First-principles data

At the HSE06 level, the (001) surface plane of potassium uranate (space group I4/mmm) (thickness t = 6.6 Å) shows a calculated band gap of 4.02 eV.
According to LDA, a sheet of MgSn3O4 (space group I4mm) (2 layers) has a calculated band gap of 0.00 eV.
At the HSE06 level, the (0001) surface plane of iron (space group R-3m) (thickness t = 13.5 Å) shows a calculated band gap of 0.00 eV. When bulk Fe (Im-3m) is measured, the band gap is 0 eV (a metal, no gap).
According to PBEsol, Cd4HgS2Se2Te (space group Cm) (remark: doubtful: the gap is so narrow that the bands may be crossed or inverted) has a calculated band gap of 0.05 eV.
According to HSE06, the (100) surface plane of Co5Ga2Mn (space group I4/mmm) (thickness t = 8.0 Å) has a calculated band gap of 0.00 eV.
At the HSE06 level, the (010) surface plane of C2OTi3 (space group C2/m) (thickness t = 13.6 Å) shows a calculated band gap of 0.00 eV.
At the LDA level, the (001) surface plane of AlP3Si (space group Pnma) (thickness t = 12.1 Å) shows a calculated band gap of 0.39 eV.
According to HSE06, the (010) surface plane of AlCaPt (space group Pbcm) (thickness t = 11.3 Å) has a calculated band gap of 0.00 eV.
According to PBEsol, the (0001) surface plane of Ca2Pd6Si (space group R-3m) (thickness t = 15.1 Å) has a calculated band gap of 0.00 eV.
At the LDA level, At3In (space group C2/m) shows a calculated band gap of 0.82 eV.
At the rSCAN level, InOSr3 (space group Pm-3m) shows a calculated band gap of 0.00 eV.
According to r2SCAN, the (100) surface plane of CMoN2Nb3 (space group Immm) (thickness t = 4.4 Å) has a calculated band gap of 0.00 eV.